Relaxed structures from a DFT study of these cases:
- an O vacancy with added NH near the interface of amorphous SiO2 on amorphous InGaZnO4 (model 2)
- an O vacancy near the interface of amorphous SiO2 on amorphous InGaZnO4 (model 2)

They can include metastable forms and reference structures, such as a clean host or a free molecule. Learned potentials proposed many of the starting structures, and made any amorphous part.

A periodic cell (Ga20HIn20NO149Si35Zn20, charge +6), relaxed in r2SCAN:
246
Lattice="11 0 0 0 11 0 0 0 26.7144" pbc="T T T"
O 7.175 3.151 0.147
O 1.735 6.91 0.086
O 5.948 0.973 0.403
O 10.213 8.695 0.442
Zn 4.866 10.44 0.408
Zn 10.029 3.134 0.528
O 7.197 6.685 0.686
H 1.111 4.491 0.985
Zn 3.185 7.928 0.996
O 6.253 8.98 1.107
O 8.666 0.118 1.19
N 9.517 8.363 1.365
O 0.675 3.795 1.5
Ga 1.789 10.483 1.515
Zn 7.485 1.675 1.56
Zn 2.151 2.354 1.568
Zn 0.83 6.899 1.689
O 4.288 6.709 1.829
O 9.876 7.24 1.919
O 3.607 10.832 1.866
O 9.068 2.76 2.177
O 1.425 8.785 2.199
O 1.087 0.927 2.476
In 7.768 9.788 2.465
In 6.149 6.872 2.642
O 3.194 3.3 2.791
Zn 10.179 1.37 3.02
O 6.138 4.877 3.096
In 3.652 5.284 3.173
O 1.632 6.002 3.161
O 6.47 2.044 3.321
Ga 4.372 10.422 3.498
In 7.804 3.84 3.583
In 0.463 4.327 3.629
O 9.463 5.17 3.739
O 7.723 7.928 3.708
Zn 4.63 2.517 3.766
Ga 9.309 6.965 3.831
O 6.233 10.306 3.846
O 8.833 0.14 3.926
O 3.407 8.975 4.044
Ga 1.476 8.581 4.089
O 0.1 2.427 4.512
O 3.847 0.84 4.579
Zn 1.744 1.119 4.57
O 4.83 6.695 4.58
Ga 7.292 1.036 4.668
O 10.714 7.714 4.652
O 0.915 10.232 4.867
O 8.278 2.634 5.239
O 3.948 4.101 5.193
Zn 6.987 9.02 5.43
Zn 10.019 10.6 5.403
Ga 3.89 8.017 5.594
O 1.046 4.72 5.657
Ga 5.041 5.396 5.907
O 2.005 7.885 5.856
O 6.435 1.013 6.34
In 9.943 3.248 6.277
Ga 2.47 3.777 6.345
O 6.646 4.669 6.303
O 5.204 9.188 6.29
O 2.357 1.926 6.425
In 0.317 6.534 6.434
O 8.515 9.858 6.384
In 4.42 0.295 6.588
O 9.525 5.307 6.719
Ga 1.189 9.655 6.71
O 7.544 7.54 7.003
O 10.979 0.148 7.112
O 4.287 6.667 7.12
Zn 6.718 2.858 7.205
Ga 7.836 5.721 7.243
O 2.768 10.227 7.371
O 10.935 8.473 7.481
Zn 8.009 0.321 7.679
Ga 1.077 1.442 7.737
Zn 5.757 7.906 7.805
Ga 8.983 8.594 7.832
O 0.174 3.05 7.877
O 3.03 4.32 8.003
O 8.389 2.207 8.072
O 1.057 6.075 8.483
Ga 3.034 6.228 8.543
O 4.645 0.69 8.655
O 5.697 3.167 8.834
Zn 3.582 2.632 8.884
O 7.225 5.519 8.995
O 8.281 9.867 9.043
O 9.618 7.219 9.078
Zn 0.416 4.413 9.204
O 2.452 7.992 9.202
O 1.982 1.408 9.317
Ga 0.531 7.803 9.278
In 3.62 9.837 9.288
O 5.375 8.668 9.433
Ga 8.815 2.58 9.848
Ga 5.689 4.666 9.915
O 4.301 5.952 9.905
O 10.152 1.347 10.14
Ga 8.679 5.961 10.053
O 9.57 4.315 10.277
Zn 9.695 10.484 10.345
In 5.553 1.456 10.412
O 0.143 9.141 10.558
Ga 0.845 1.832 10.693
In 6.973 8.918 10.717
O 4.136 3.008 10.77
O 1.163 3.687 10.95
O 7.516 2.105 11.103
O 3.435 10.643 11.168
O 8.118 7.098 11.355
Ga 4.111 6.977 11.462
O 6.059 10.722 11.452
O 6.242 4.842 11.653
Ga 2.892 3.85 11.761
O 8.629 9.743 11.85
In 1.614 9.945 11.863
Zn 10.648 4.587 12.144
O 0.058 6.442 12.071
O 0.934 0.936 12.249
O 5.593 7.9 12.191
O 2.918 8.189 12.198
O 3.21 5.588 12.38
In 9.769 8.057 12.477
Zn 7.044 3.38 12.644
In 7.523 0.349 12.808
In 4.442 9.739 12.884
In 6.938 6.327 13.016
Zn 1.619 6.96 13.123
O 2.69 3.267 13.462
O 8.282 4.641 13.508
O 0.506 8.858 13.48
O 6.208 1.974 13.611
O 10.534 3.487 13.742
O 9.149 0.741 13.908
O 2.569 10.351 13.897
In 1.045 1.987 14.027
O 8.483 7.377 14.032
O 5.809 10.575 14.21
In 3.524 4.924 14.43
O 5.391 6.043 14.482
Si 9.288 4.054 14.678
Si 1.282 9.748 14.655
Si 5.684 1.071 14.889
O 2.187 6.44 15.015
O 0.285 10.976 15.056
Si 9.633 10.953 15.212
O 9.015 9.476 15.31
O 4.189 1.437 15.357
O 8.443 2.968 15.492
Si 8.295 8.055 15.509
O 4.1 8.067 15.641
O 6.687 8.039 15.742
O 1.716 2.457 15.835
O 9.855 5.1 15.772
Si 5.395 7.097 15.77
O 1.564 8.843 15.933
O 6.699 1.175 16.138
Si 2.592 7.614 16.11
O 3.966 3.884 16.245
Si 3.224 2.332 16.297
O 9.295 0.726 16.57
Si 8.114 1.823 16.59
O 8.947 7.288 16.741
O 5.205 6.113 17.035
Si 9.428 5.808 17.184
Si 4.723 4.653 17.538
O 2.602 7.225 17.65
O 3.219 1.875 17.82
O 5.969 3.763 17.95
O 8.236 5.03 17.946
O 8.123 2.392 18.079
O 10.649 5.986 18.203
O 0.76 0.719 18.321
Si 7.462 3.763 18.586
O 3.62 4.722 18.68
Si 2.002 1.661 18.869
O 9.786 9.711 19
Si 2.591 7.734 19.2
O 2.925 9.302 19.341
O 1.364 3.064 19.352
Si 10.784 10.956 19.382
Si 10.858 6.422 19.756
O 1.162 7.354 19.825
O 2.766 0.88 20.071
O 3.68 6.923 20.062
O 9.902 1.047 20.218
O 7.411 3.723 20.187
Si 3.743 5.324 20.19
O 9.653 7.356 20.329
Si 9.199 8.91 20.321
O 7.576 8.981 20.461
O 0.788 10.264 20.456
Si 2.379 10.356 20.452
O 0.041 5.041 20.608
Si 1.192 3.897 20.725
O 5.183 4.992 20.743
O 2.582 4.658 21.082
Si 6.49 4.343 21.355
O 5.382 9.966 21.429
O 7.634 0.469 21.581
Si 9.262 0.486 21.602
O 9.596 9.855 21.641
Si 6.973 9.962 21.611
O 0.919 2.806 21.895
O 7.331 5.566 21.985
O 2.861 10.052 21.956
O 5.98 3.2 22.393
Si 4.308 10.355 22.556
O 9.863 1.391 22.823
O 4.547 0.912 22.897
Si 0.247 2.153 23.18
O 7.179 9.472 23.167
Si 8.075 5.961 23.332
Si 5.107 2.315 23.392
O 8.736 7.437 23.449
O 9.345 4.96 23.496
O 4.43 9.47 23.915
O 3.77 3.077 24.009
O 1.151 1.085 24.075
Si 8.353 8.869 24.069
O 0.159 3.352 24.297
O 9.589 9.862 24.379
O 7.034 5.734 24.547
Si 10.48 4.776 24.59
O 0.58 5.965 24.599
O 2.984 7.256 24.577
O 6.08 2.042 24.681
Si 4.051 8.396 25.017
Si 1.977 6.25 25.347
Si 3.297 3.364 25.505
O 5.359 7.63 25.631
O 7.771 8.683 25.644
Si 1.074 1.156 25.678
O 2.619 4.789 25.691
O 9.765 4.695 26.102
In 9.569 10.726 26.135
O 10.568 1.592 26.205
O 2.241 2.229 26.222
Si 5.901 2.332 26.239
In 7.691 5.019 26.251
O 3.569 9.235 26.357
O 4.561 3.217 26.515
Si 6.634 7.978 26.534
O 1.224 10.753 26.493

A periodic cell (Ga20HIn20NO149Si35Zn20, charge +5, net moment 1 μB), relaxed in r2SCAN:
246
Lattice="11 0 0 0 11 0 0 0 26.7144" pbc="T T T"
O 7.19 3.145 0.126
O 1.744 6.797 0.148
O 5.967 0.963 0.394
Zn 10.036 3.12 0.495
Zn 4.898 10.418 0.455
O 10.258 8.758 0.623
O 7.116 6.645 0.697
H 1.107 4.558 0.945
Zn 3.132 7.89 1.071
O 6.259 8.98 1.135
O 8.716 0.171 1.246
O 0.697 3.827 1.437
Zn 2.156 2.377 1.543
N 9.368 8.394 1.48
Ga 1.829 10.488 1.488
Zn 7.501 1.68 1.553
Zn 0.622 7.045 1.607
O 4.314 6.689 1.825
O 9.707 7.115 1.944
O 3.63 10.895 1.878
O 9.085 2.81 2.167
O 1.525 8.788 2.191
O 1.096 0.931 2.43
In 7.842 9.754 2.473
In 6.159 6.858 2.672
O 3.174 3.335 2.789
Zn 10.167 1.346 2.947
O 1.577 6.091 3.104
O 6.146 4.874 3.183
In 3.581 5.336 3.17
O 6.487 2.059 3.318
In 0.479 4.365 3.54
Ga 4.403 10.455 3.498
In 7.826 3.838 3.597
Zn 4.647 2.568 3.735
Ga 9.325 6.958 3.803
O 7.694 7.89 3.793
O 6.266 10.324 3.838
O 9.49 5.139 3.906
O 8.853 0.163 3.956
Ga 1.483 8.568 4.073
O 3.424 9.025 4.073
O 0.122 2.454 4.421
Zn 1.744 1.125 4.522
O 3.863 0.881 4.573
O 4.794 6.712 4.579
Ga 7.299 1.035 4.662
O 10.703 7.748 4.665
O 0.926 10.234 4.852
O 3.93 4.122 5.186
O 8.278 2.651 5.291
Zn 7.004 8.999 5.416
Zn 10.022 10.598 5.407
O 1.013 4.71 5.638
Ga 3.894 8.043 5.603
O 2.009 7.877 5.846
Ga 5.045 5.408 5.881
In 10.031 3.372 6.122
O 6.431 1.014 6.329
Ga 2.465 3.78 6.319
O 6.635 4.679 6.327
O 5.231 9.186 6.3
O 2.301 1.936 6.401
In 0.31 6.556 6.408
O 8.518 9.845 6.4
In 4.43 0.292 6.566
Ga 1.196 9.658 6.691
O 9.542 5.338 6.797
O 7.542 7.535 7.042
O 10.981 0.119 7.117
O 4.286 6.663 7.124
Zn 6.744 2.857 7.193
Ga 7.832 5.721 7.253
O 2.798 10.189 7.34
O 10.945 8.475 7.49
Zn 7.98 0.291 7.678
Ga 1.019 1.468 7.711
Zn 5.753 7.908 7.811
Ga 8.988 8.585 7.835
O 0.056 3.031 7.863
O 2.982 4.307 8
O 8.278 2.124 8.177
O 1.056 6.077 8.468
Ga 3.024 6.222 8.529
O 4.633 0.694 8.641
O 5.671 3.184 8.827
Zn 3.563 2.628 8.877
O 7.23 5.515 9.013
O 9.631 7.227 9.105
O 8.271 9.837 9.061
Zn 0.404 4.403 9.153
O 2.45 7.986 9.223
O 1.952 1.413 9.281
Ga 0.532 7.801 9.273
In 3.615 9.841 9.271
O 5.355 8.654 9.447
Ga 8.812 2.568 9.873
Ga 5.693 4.681 9.905
O 4.284 5.942 9.901
Ga 8.69 5.96 10.056
O 10.149 1.339 10.175
O 9.566 4.309 10.292
Zn 9.686 10.476 10.337
In 5.58 1.478 10.365
O 0.13 9.131 10.572
Ga 0.851 1.831 10.683
In 6.968 8.924 10.71
O 4.108 2.968 10.773
O 1.161 3.69 10.929
O 7.515 2.113 11.149
O 3.414 10.635 11.153
Ga 4.098 6.988 11.443
O 8.112 7.096 11.357
O 6.048 10.738 11.435
Ga 2.889 3.853 11.748
O 6.205 4.848 11.66
O 8.616 9.749 11.858
In 1.603 9.941 11.86
Zn 10.653 4.577 12.119
O 0.05 6.438 12.091
O 0.95 0.944 12.246
O 5.582 7.906 12.186
O 2.912 8.191 12.208
O 3.206 5.592 12.372
In 9.764 8.06 12.464
Zn 7.014 3.395 12.655
In 7.517 0.374 12.789
In 4.439 9.756 12.859
In 6.925 6.338 13.007
Zn 1.615 6.961 13.122
O 2.677 3.281 13.458
O 8.256 4.651 13.521
O 0.498 8.861 13.486
O 6.201 1.986 13.633
O 10.517 3.491 13.731
O 9.138 0.745 13.909
O 2.566 10.354 13.896
In 1.036 1.997 14.016
O 8.472 7.388 14.027
O 5.8 10.579 14.203
In 3.522 4.931 14.419
O 5.386 6.05 14.486
Si 9.277 4.059 14.672
Si 1.279 9.752 14.653
Si 5.679 1.068 14.893
O 2.187 6.445 15.019
O 0.28 10.98 15.055
Si 9.627 10.958 15.21
O 9.009 9.482 15.318
O 4.183 1.433 15.364
O 8.438 2.971 15.494
Si 8.291 8.059 15.505
O 4.1 8.073 15.655
O 1.707 2.458 15.829
O 9.857 5.098 15.768
Si 5.392 7.099 15.775
O 6.685 8.039 15.754
O 1.563 8.85 15.934
O 6.694 1.169 16.145
Si 2.59 7.62 16.112
O 3.957 3.884 16.243
Si 3.213 2.332 16.293
O 9.293 0.731 16.57
Si 8.11 1.825 16.59
O 8.954 7.291 16.733
O 5.2 6.112 17.038
Si 9.426 5.81 17.177
Si 4.717 4.65 17.535
O 2.594 7.228 17.653
O 3.201 1.869 17.814
O 5.964 3.761 17.947
O 8.226 5.037 17.929
O 8.12 2.397 18.078
O 10.641 5.985 18.205
O 0.741 0.712 18.329
Si 7.459 3.771 18.581
O 3.619 4.717 18.682
Si 1.987 1.654 18.867
O 9.774 9.696 19.02
Si 2.587 7.731 19.205
O 1.356 3.061 19.345
O 2.922 9.298 19.351
Si 10.769 10.947 19.394
Si 10.854 6.417 19.76
O 1.158 7.349 19.827
O 2.758 0.877 20.066
O 3.676 6.916 20.062
O 9.879 1.034 20.224
O 7.42 3.749 20.181
Si 3.744 5.317 20.193
O 9.654 7.346 20.343
Si 9.195 8.899 20.35
O 7.575 8.953 20.507
O 0.784 10.261 20.461
Si 2.375 10.355 20.461
O 0.04 5.034 20.603
Si 1.188 3.889 20.723
O 5.183 4.988 20.748
O 2.579 4.65 21.079
Si 6.504 4.361 21.361
O 5.377 9.894 21.481
O 7.618 0.443 21.596
Si 9.247 0.477 21.617
Si 6.969 9.929 21.664
O 9.601 9.851 21.658
O 0.91 2.797 21.885
O 7.335 5.592 21.983
O 2.857 10.057 21.963
O 6.013 3.204 22.388
Si 4.3 10.349 22.583
O 4.579 0.914 22.842
O 9.851 1.399 22.817
Si 0.237 2.152 23.177
O 7.184 9.471 23.221
Si 8.085 5.976 23.338
Si 5.138 2.304 23.375
O 9.367 4.983 23.466
O 8.741 7.453 23.468
O 3.795 3.055 23.98
O 4.37 9.527 23.981
O 1.156 1.09 24.054
Si 8.369 8.878 24.128
O 0.154 3.355 24.286
O 9.585 9.888 24.427
O 7.047 5.711 24.542
Si 10.481 4.783 24.581
O 0.59 5.963 24.607
O 2.961 7.289 24.623
O 6.099 2.014 24.663
Si 4.032 8.422 25.075
Si 1.982 6.239 25.37
Si 3.324 3.352 25.476
O 2.663 4.782 25.626
O 5.369 7.669 25.623
Si 1.085 1.16 25.66
O 7.793 8.648 25.686
O 9.758 4.687 26.08
O 10.591 1.57 26.211
O 2.262 2.228 26.193
Si 5.926 2.312 26.222
In 7.697 5.03 26.268
In 9.726 10.589 26.27
O 3.559 9.216 26.44
O 4.584 3.201 26.488
O 1.255 10.746 26.459
Si 6.632 7.975 26.566

A periodic cell (Ga20HIn20NO149Si35Zn20, charge +4), relaxed in r2SCAN:
246
Lattice="11 0 0 0 11 0 0 0 26.7144" pbc="T T T"
O 7.205 3.127 0.111
O 1.73 6.751 0.178
O 6.004 0.934 0.372
Zn 10.035 3.108 0.484
Zn 4.941 10.382 0.491
O 7.033 6.585 0.69
O 10.25 8.731 0.731
H 1.077 4.617 0.933
Zn 3.114 7.875 1.09
O 6.272 8.968 1.145
O 8.78 0.185 1.289
O 0.694 3.861 1.41
N 9.155 8.251 1.367
Zn 2.148 2.416 1.539
Zn 0.518 7.188 1.541
Ga 1.869 10.512 1.488
Zn 7.516 1.653 1.556
O 4.312 6.679 1.82
O 3.663 10.92 1.88
O 9.614 7.018 1.956
O 9.082 2.839 2.159
O 1.575 8.815 2.184
O 1.112 0.951 2.412
In 7.931 9.707 2.521
In 6.15 6.835 2.687
O 3.156 3.372 2.792
Zn 10.16 1.346 2.917
O 1.535 6.162 3.092
O 6.109 4.853 3.244
In 3.523 5.378 3.179
O 6.489 2.06 3.307
In 0.474 4.403 3.506
Ga 4.427 10.475 3.505
In 7.821 3.84 3.596
Zn 4.658 2.621 3.726
Ga 9.307 6.942 3.81
O 6.291 10.329 3.845
O 7.645 7.798 3.886
O 8.87 0.215 3.993
O 9.497 5.116 3.991
Ga 1.475 8.561 4.06
O 3.424 9.061 4.092
O 0.127 2.48 4.386
Zn 1.741 1.138 4.498
O 3.869 0.912 4.563
O 4.736 6.715 4.575
Ga 7.287 1.035 4.659
O 10.687 7.763 4.655
O 0.924 10.24 4.846
O 3.928 4.113 5.202
O 8.244 2.68 5.329
Zn 7 8.984 5.422
Zn 10.019 10.618 5.42
O 1.015 4.723 5.629
Ga 3.882 8.061 5.609
O 1.998 7.885 5.843
Ga 5.041 5.415 5.862
In 10.04 3.425 6.061
O 6.422 1.01 6.33
Ga 2.459 3.779 6.315
O 6.624 4.701 6.343
O 5.229 9.186 6.316
O 2.276 1.937 6.395
In 0.3 6.57 6.391
O 8.515 9.836 6.41
In 4.419 0.302 6.551
Ga 1.194 9.66 6.678
O 9.55 5.355 6.844
O 10.977 0.105 7.131
O 4.273 6.66 7.128
O 7.531 7.542 7.09
Zn 6.764 2.865 7.165
Ga 7.829 5.73 7.26
O 2.8 10.179 7.332
O 10.945 8.477 7.496
Zn 7.946 0.275 7.667
Ga 0.99 1.48 7.699
O 10.997 3.023 7.848
Zn 5.733 7.907 7.822
Ga 8.987 8.586 7.841
O 2.936 4.293 8.016
O 8.215 2.084 8.232
O 1.053 6.086 8.461
Ga 3.015 6.216 8.523
O 4.626 0.695 8.634
O 5.661 3.196 8.811
Zn 3.559 2.621 8.872
O 7.239 5.504 9.029
Zn 0.418 4.394 9.113
O 9.638 7.241 9.13
O 8.262 9.831 9.074
O 2.449 7.984 9.247
O 1.938 1.416 9.264
Ga 0.533 7.804 9.269
In 3.608 9.848 9.261
O 5.331 8.637 9.473
Ga 8.821 2.57 9.878
Ga 5.695 4.686 9.897
O 4.277 5.934 9.896
Ga 8.702 5.96 10.056
O 10.151 1.34 10.194
In 5.615 1.494 10.322
O 9.574 4.308 10.301
Zn 9.682 10.477 10.327
O 0.121 9.129 10.586
Ga 0.859 1.835 10.678
In 6.969 8.93 10.704
O 4.111 2.953 10.772
O 1.171 3.695 10.919
O 3.404 10.64 11.146
O 7.526 2.123 11.17
Ga 4.097 7.01 11.416
O 8.114 7.096 11.359
O 6.047 10.753 11.423
Ga 2.901 3.862 11.733
O 6.188 4.854 11.665
O 8.614 9.756 11.863
In 1.601 9.943 11.855
Zn 10.665 4.573 12.097
O 0.05 6.437 12.11
O 0.96 0.952 12.246
O 5.582 7.914 12.188
O 2.917 8.199 12.213
O 3.212 5.605 12.362
In 9.768 8.067 12.449
Zn 7.004 3.406 12.652
In 7.521 0.392 12.771
In 4.444 9.775 12.837
In 6.924 6.348 12.998
Zn 1.622 6.965 13.113
O 2.682 3.295 13.45
O 8.243 4.657 13.534
O 0.5 8.867 13.49
O 6.211 1.996 13.646
O 10.514 3.495 13.723
O 9.135 0.745 13.916
O 2.572 10.362 13.897
In 1.042 2.01 14.006
O 8.474 7.397 14.025
O 5.801 10.583 14.198
In 3.534 4.943 14.402
O 5.395 6.058 14.493
Si 1.285 9.759 14.65
Si 9.275 4.061 14.666
Si 5.686 1.069 14.892
O 2.198 6.451 15.018
O 0.285 10.985 15.057
Si 9.633 10.959 15.211
O 9.021 9.482 15.334
O 4.19 1.438 15.365
O 8.444 2.971 15.497
Si 8.299 8.06 15.503
O 4.109 8.079 15.67
O 1.709 2.463 15.822
O 9.862 5.093 15.768
Si 5.4 7.105 15.78
O 6.694 8.043 15.767
O 1.573 8.858 15.934
O 6.699 1.164 16.15
Si 2.596 7.625 16.11
O 3.958 3.893 16.236
Si 3.216 2.34 16.284
O 9.3 0.731 16.573
Si 8.114 1.823 16.587
O 8.96 7.287 16.731
O 5.209 6.115 17.044
Si 9.43 5.806 17.173
Si 4.721 4.652 17.529
O 2.591 7.224 17.65
O 3.202 1.873 17.806
O 5.967 3.759 17.939
O 8.228 5.035 17.927
O 8.122 2.395 18.076
O 10.643 5.978 18.205
O 0.745 0.708 18.325
Si 7.46 3.768 18.576
O 3.625 4.714 18.679
Si 1.991 1.651 18.859
O 9.78 9.687 19.021
Si 2.588 7.727 19.201
O 1.361 3.058 19.34
O 2.925 9.294 19.345
Si 10.772 10.941 19.391
Si 10.858 6.41 19.76
O 1.161 7.345 19.826
O 2.767 0.873 20.054
O 3.677 6.913 20.058
O 9.88 1.028 20.217
O 7.418 3.744 20.175
Si 3.751 5.314 20.191
O 9.659 7.34 20.343
Si 9.201 8.893 20.355
O 7.582 8.946 20.514
O 0.792 10.261 20.456
Si 2.384 10.353 20.456
O 0.048 5.027 20.6
Si 1.196 3.88 20.722
O 5.192 4.995 20.743
O 2.587 4.642 21.074
Si 6.51 4.36 21.36
O 5.384 9.874 21.494
O 7.622 0.436 21.588
Si 9.251 0.473 21.615
O 9.612 9.849 21.655
Si 6.976 9.921 21.676
O 0.92 2.781 21.876
O 7.351 5.586 21.974
O 2.865 10.053 21.956
O 6.01 3.201 22.378
Si 4.304 10.341 22.592
O 4.586 0.909 22.822
O 9.857 1.399 22.806
Si 0.246 2.143 23.176
O 7.199 9.477 23.23
Si 8.104 5.972 23.332
Si 5.143 2.295 23.371
O 9.4 4.994 23.436
O 8.743 7.456 23.451
O 1.162 1.081 24.049
O 3.8 3.041 23.975
O 4.352 9.531 23.993
Si 8.38 8.873 24.145
O 0.166 3.351 24.272
O 7.072 5.681 24.529
O 9.59 9.884 24.451
O 6.111 2.001 24.647
Si 10.493 4.78 24.571
O 0.611 5.951 24.607
O 2.959 7.294 24.65
Si 4.035 8.426 25.101
Si 1.992 6.228 25.392
Si 3.336 3.337 25.476
O 2.696 4.778 25.619
O 5.382 7.682 25.617
Si 1.081 1.154 25.659
O 7.796 8.609 25.678
O 9.76 4.674 26.057
O 10.59 1.556 26.201
O 2.26 2.225 26.184
Si 5.948 2.286 26.212
In 7.704 5.02 26.274
In 9.784 10.512 26.331
O 4.597 3.164 26.48
O 3.561 9.212 26.464
O 1.258 10.738 26.458
Si 6.642 7.961 26.587

A periodic cell (Ga20HIn20NO149Si35Zn20, charge +6), relaxed in HSE06:
246
Lattice="11 0 0 0 11 0 0 0 26.7144" pbc="T T T"
O 1.861 6.851 0.054
O 7.133 3.191 0.18
O 5.912 1.003 0.403
O 10.18 8.656 0.373
Zn 4.868 10.432 0.378
Zn 10.059 3.122 0.503
O 7.207 6.673 0.654
Zn 3.497 7.737 0.698
H 1.112 4.521 0.961
O 6.252 8.97 1.046
O 8.619 0.071 1.157
N 9.536 8.322 1.323
Zn 7.484 1.656 1.543
O 0.704 3.806 1.464
Ga 1.8 10.467 1.529
Zn 2.178 2.377 1.556
Zn 0.986 7.047 1.679
O 4.372 6.675 1.875
O 9.939 7.239 1.877
O 3.627 10.746 1.858
O 9.086 2.726 2.14
O 1.24 8.886 2.289
O 1.135 0.946 2.47
In 7.75 9.773 2.456
O 3.29 3.305 2.737
In 6.225 6.824 2.658
Zn 10.214 1.372 3.024
O 1.688 5.986 3.113
O 6.208 4.867 3.164
In 3.682 5.277 3.203
O 6.52 2.021 3.329
In 7.869 3.814 3.545
Ga 4.369 10.379 3.506
In 0.493 4.374 3.57
Zn 4.665 2.464 3.729
O 9.501 5.172 3.701
O 7.77 7.914 3.662
Ga 9.365 6.969 3.78
O 6.224 10.237 3.822
O 8.844 0.149 3.934
Ga 1.438 8.647 4.135
O 3.365 8.967 4.059
O 0.132 2.494 4.447
O 3.868 0.818 4.588
Zn 1.757 1.135 4.574
O 4.845 6.697 4.595
Ga 7.363 1.09 4.706
O 10.726 7.713 4.661
O 0.902 10.278 4.93
O 8.348 2.678 5.24
O 3.914 4.142 5.195
Zn 6.978 9.047 5.427
Zn 10.003 10.613 5.451
Ga 3.871 8.009 5.592
O 0.999 4.74 5.655
Ga 5.037 5.402 5.923
O 1.99 7.912 5.888
In 10.039 3.394 6.163
O 6.439 1.043 6.325
Ga 2.451 3.808 6.339
O 5.186 9.188 6.28
O 2.278 1.97 6.404
O 6.614 4.663 6.384
In 0.317 6.576 6.449
O 8.491 9.868 6.409
In 4.448 0.279 6.599
O 9.507 5.384 6.678
Ga 1.189 9.693 6.763
O 7.529 7.551 7.022
O 4.271 6.673 7.124
O 10.965 0.152 7.165
Zn 6.686 2.864 7.296
Ga 7.826 5.739 7.253
O 2.785 10.249 7.388
O 10.921 8.494 7.497
Zn 7.987 0.31 7.732
Ga 1.017 1.498 7.737
Zn 5.736 7.924 7.799
O 0.061 3.071 7.878
Ga 8.968 8.593 7.852
O 2.983 4.341 8.005
O 8.27 2.156 8.198
O 1.039 6.092 8.495
Ga 3.018 6.248 8.551
O 4.66 0.702 8.657
Zn 3.543 2.676 8.938
O 5.627 3.216 8.905
O 7.245 5.536 9.017
O 9.62 7.226 9.096
O 8.275 9.843 9.073
Zn 0.399 4.417 9.212
O 2.442 8.007 9.195
O 1.934 1.467 9.304
Ga 0.526 7.826 9.284
In 3.628 9.845 9.294
O 5.382 8.695 9.427
Ga 8.796 2.576 9.91
Ga 5.714 4.741 9.924
O 4.284 5.971 9.918
Ga 8.691 5.981 10.083
O 10.136 1.353 10.208
O 9.548 4.322 10.312
In 5.539 1.479 10.424
Zn 9.685 10.475 10.367
O 0.151 9.159 10.564
Ga 0.838 1.843 10.721
In 6.952 8.928 10.736
O 4.047 2.903 10.845
O 1.144 3.7 10.975
O 7.486 2.115 11.157
O 3.402 10.613 11.167
O 8.095 7.103 11.38
Ga 4.082 6.974 11.488
O 6.039 10.736 11.452
O 6.198 4.859 11.682
Ga 2.869 3.841 11.809
O 8.602 9.737 11.87
In 1.592 9.951 11.886
O 0.006 6.453 12.139
Zn 10.633 4.588 12.166
O 5.564 7.907 12.191
O 2.891 8.185 12.213
O 0.965 0.96 12.28
O 3.205 5.582 12.401
In 9.726 8.062 12.53
Zn 7.003 3.39 12.675
In 7.492 0.354 12.815
In 4.416 9.745 12.873
In 6.906 6.338 13.034
Zn 1.587 6.982 13.148
O 2.635 3.32 13.523
O 0.477 8.872 13.498
O 6.2 1.964 13.642
O 8.232 4.645 13.557
O 10.485 3.471 13.756
O 9.102 0.697 13.938
O 2.552 10.332 13.906
In 1.02 2.01 14.059
O 8.426 7.394 14.062
O 5.771 10.569 14.204
In 3.506 4.962 14.458
O 5.369 6.081 14.51
Si 9.251 4.042 14.7
Si 1.262 9.755 14.669
Si 5.669 1.054 14.901
O 2.179 6.468 15.037
O 0.264 10.981 15.064
Si 9.615 10.934 15.238
O 4.183 1.447 15.365
O 9.03 9.449 15.365
O 8.419 2.95 15.518
Si 8.271 8.05 15.551
O 4.086 8.088 15.686
O 9.844 5.077 15.787
Si 5.378 7.119 15.807
O 6.669 8.058 15.806
O 1.71 2.422 15.869
O 1.546 8.857 15.951
O 6.687 1.134 16.148
Si 2.578 7.636 16.134
Si 3.223 2.338 16.306
O 3.945 3.898 16.254
O 9.282 0.714 16.59
Si 8.091 1.797 16.602
O 8.923 7.254 16.761
O 5.184 6.119 17.055
Si 9.427 5.784 17.197
Si 4.712 4.656 17.546
O 2.582 7.232 17.668
O 3.259 1.895 17.831
O 5.966 3.772 17.933
O 8.254 4.997 17.969
O 8.085 2.361 18.09
O 10.657 5.978 18.2
O 0.828 0.704 18.325
Si 7.449 3.744 18.584
O 3.629 4.72 18.704
Si 2.05 1.661 18.878
O 9.881 9.693 18.972
Si 2.59 7.729 19.217
O 1.391 3.048 19.368
O 2.922 9.294 19.357
Si 10.841 10.954 19.376
Si 10.866 6.407 19.752
O 1.17 7.333 19.846
O 2.824 0.879 20.07
O 3.687 6.922 20.072
O 9.928 1.045 20.171
O 7.385 3.709 20.18
Si 3.74 5.325 20.209
O 9.666 7.352 20.312
Si 9.239 8.909 20.27
O 7.616 9.004 20.348
O 0.823 10.307 20.495
Si 2.413 10.367 20.462
O 0.036 5.022 20.595
Si 1.195 3.891 20.727
O 5.16 4.977 20.795
O 2.567 4.674 21.093
O 5.418 9.976 21.305
Si 6.484 4.326 21.357
O 7.654 0.482 21.491
Si 9.278 0.49 21.547
Si 7.008 9.973 21.499
O 9.601 9.859 21.593
O 0.926 2.806 21.902
O 7.33 5.55 21.97
O 2.917 10.065 21.959
O 6.009 3.167 22.389
Si 4.396 10.311 22.493
O 9.865 1.383 22.78
O 4.685 0.827 22.938
O 7.199 9.477 23.051
Si 0.239 2.141 23.169
Si 8.076 5.969 23.305
Si 5.165 2.269 23.392
O 8.735 7.443 23.398
O 9.34 4.967 23.48
O 4.564 9.331 23.779
O 3.786 2.976 23.966
Si 8.325 8.87 24.004
O 1.131 1.072 24.067
O 0.131 3.339 24.284
O 9.54 9.863 24.367
O 7.045 5.765 24.528
O 2.968 7.248 24.485
Si 10.464 4.766 24.577
O 0.549 5.969 24.612
O 6.132 2.077 24.696
Si 4.072 8.358 24.909
Si 1.986 6.232 25.278
Si 3.292 3.33 25.437
O 2.635 4.767 25.533
O 7.675 8.662 25.542
Si 1.081 1.131 25.672
O 5.285 7.531 25.674
O 9.741 4.667 26.076
In 9.548 10.709 26.12
O 10.571 1.548 26.202
O 2.233 2.231 26.187
Si 5.889 2.359 26.245
In 7.686 5.011 26.212
O 3.598 9.241 26.222
O 4.538 3.233 26.468
Si 6.615 7.944 26.499
O 1.266 10.749 26.498
